{"compound": "WCo4Al5", "space_group": "P4/mmm", "method": "BEEF-vdW", "enthalpy of formation [eV atom⁻¹]": -0.5}
{"compound": "Ga2Al2Te5Se", "space_group": "P1", "method": "LDA", "remark": "doubtful: it includes the strain energy of another functional's geometry", "enthalpy of formation [eV atom⁻¹]": -0.4}
{"compound": "W2MoSe4Te2", "space_group": "P3m1", "method": "LDA", "remark": "doubtful: it includes the strain energy of another functional's geometry", "enthalpy of formation [eV atom⁻¹]": -0.5}
{"compound": "Hf2Ni6B", "space_group": "Fm-3m", "method": "PBEsol", "enthalpy of formation [eV atom⁻¹]": -0.5}
{"compound": "IrPb", "space_group": "P6_3/mmc", "method": "PET-MAD-S 1.6 (machine-learned potential)", "enthalpy of formation [eV atom⁻¹]": 0.2}
{"compound": "HfGe2 (hafnium digermanide)", "space_group": "Cmcm", "method": "LDA", "remark": "doubtful: it includes the strain energy of another functional's geometry", "enthalpy of formation [eV atom⁻¹]": -0.6}
{"compound": "Co3AuSn2", "space_group": "P-3m1", "system": "FM spin arrangement", "method": "r2SCAN", "remark": "doubtful: it includes the strain energy of another functional's geometry", "enthalpy of formation [eV atom⁻¹]": 0.2}
{"compound": "CrPd9Au2", "space_group": "I4/mmm", "system": "I4/mmm-type order, 56% pairs of dissimilar atoms", "method": "MACE-MPA-0 (machine-learned potential)", "enthalpy of formation [eV atom⁻¹]": -0.1}
{"compound": "TaNbNiAl5", "space_group": "Pmm2", "method": "LDA", "remark": "doubtful: it includes the strain energy of another functional's geometry", "enthalpy of formation [eV atom⁻¹]": -0.3}
{"compound": "Ti3Fe2Pt", "space_group": "P4/mmm", "method": "rSCAN", "enthalpy of formation [eV atom⁻¹]": -0.4}
{"compound": "AlBiTe", "space_group": "Cmc21", "method": "vdW-DF2", "remark": "doubtful: it includes the strain energy of another functional's geometry", "enthalpy of formation [eV atom⁻¹]": -0.2}
{"compound": "Ca2C3", "space_group": "Pnnm", "method": "PBEsol", "enthalpy of formation [eV atom⁻¹]": -0.1}
{"compound": "Pb3HgTe4", "space_group": "P-43m", "method": "r2SCAN", "enthalpy of formation [eV atom⁻¹]": -0.2}
{"compound": "Cu2GeS3", "space_group": "Cm", "system": "Cm order", "method": "SCAN", "remark": "doubtful: it includes the strain energy of another functional's geometry", "enthalpy of formation [eV atom⁻¹]": -0.3, "experiment": "Cu2GeS3 (Cc): formation enthalpy -226 kJ/mol (298 K, EMF)"}
{"compound": "LiScPdNi", "space_group": "F-43m", "method": "HSE06", "enthalpy of formation [eV atom⁻¹]": -0.5}
{"compound": "Pb2ZnGe2O7", "space_group": "P-42_1m", "method": "PBEsol", "enthalpy of formation [eV atom⁻¹]": -1.5}
{"compound": "LaCrB4", "space_group": "Cmmm", "method": "PET-OMat-S (machine-learned potential)", "enthalpy of formation [eV atom⁻¹]": -0.5}
{"compound": "Cs2ZnS2", "space_group": "Ibam", "method": "PBEsol", "enthalpy of formation [eV atom⁻¹]": -1.1}
{"compound": "Mg3TaSe4", "space_group": "Cmmm", "method": "MACE-MPA-0 (machine-learned potential)", "enthalpy of formation [eV atom⁻¹]": -0.8}
{"compound": "ZnNi5", "space_group": "Cmmm", "method": "PET-OMat-S (machine-learned potential)", "enthalpy of formation [eV atom⁻¹]": -0.1}
{"compound": "CdHg3Zn4S8", "space_group": "P3m1", "method": "SevenNet-0 (machine-learned potential)", "enthalpy of formation [eV atom⁻¹]": -0.5}
{"compound": "Y4BSeS2", "space_group": "Imma", "system": "Imma-type order, 46% pairs of dissimilar atoms", "method": "PET-MAD-S 1.6 (machine-learned potential)", "enthalpy of formation [eV atom⁻¹]": -1.8}
{"compound": "La3Zn2Sn2", "space_group": "Immm", "method": "MACE-MPA-0 (machine-learned potential)", "enthalpy of formation [eV atom⁻¹]": -0.6}
{"compound": "Ca2ZrTaO6", "space_group": "Fm-3m", "method": "SevenNet-l3i5 (machine-learned potential)", "enthalpy of formation [eV atom⁻¹]": -2.9}
{"compound": "In4Sn4Bi3Sb", "space_group": "P-43m", "method": "r2SCAN", "enthalpy of formation [eV atom⁻¹]": 0.2}
{"compound": "Sn4CdTe5", "space_group": "I4", "method": "HSE06", "remark": "doubtful: it includes the strain energy of another functional's geometry", "enthalpy of formation [eV atom⁻¹]": -0.3}
{"compound": "Be2ZnSe3", "space_group": "Cc", "method": "PBEsol", "enthalpy of formation [eV atom⁻¹]": -0.7}
{"compound": "RuSn2", "space_group": "Fm-3m", "method": "vdW-DF-C09", "enthalpy of formation [eV atom⁻¹]": 0.0}
{"compound": "BaSiN2", "space_group": "I-42d", "method": "RPA@r²SCAN", "enthalpy of formation [eV atom⁻¹]": -1.2}
{"compound": "LiCuS", "space_group": "Cmcm", "method": "BLYP", "remark": "doubtful: it includes the strain energy of another functional's geometry", "enthalpy of formation [eV atom⁻¹]": -0.8}
{"compound": "Ca2LaPt2PdSn3", "space_group": "Amm2", "method": "optPBE-vdW", "enthalpy of formation [eV atom⁻¹]": -0.9}
{"compound": "Sr4In2Au6Sn3Ge5", "space_group": "Fmm2", "method": "r²SCAN+SOC", "remark": "doubtful: it includes the strain energy of another functional's geometry", "enthalpy of formation [eV atom⁻¹]": -0.5}